Simulation summary

[DFT-HSE06] Al12O19Ra (P63mc): calculated E_gap = 6.55 eV
[DFT-HSE06] CF4 (I-43m): calculated E_gap = 11.80 eV